Calculated properties

Crystal, Symmetry, Case, Functional, Result
C10H16N4O4, P2_1/c, under 1 GPa, DSH, calculated min. direct gap 7.014 eV
Mg6TiSe8, Fm-3m, -, hybrid DFT (HSE06), calculated min. direct gap 1.992 eV; median energy of optical excitations 6.278 eV
SnGeSc4Te8, R3m, -, DFT-PBEsol, calculated min. direct gap 0.646 eV
SrSn2Te3, Immm, -, DFT (LDA), calculated min. direct gap 0.654 eV
ordered GaSb0.25P0.75, P6_3mc, -, DFT-PBEsol, calculated min. direct gap 0.485 eV
Sc2Al3BN6, R3, -, SOGGA, calculated min. direct gap 3.155 eV
BaCdSbF, P4/nmm, -, HSE06@PBE, calculated min. direct gap 0.842 eV
Al2GeSe, I-42d, at 4 GPa, GW (G0W0@HSE06), calculated min. direct gap 2.132 eV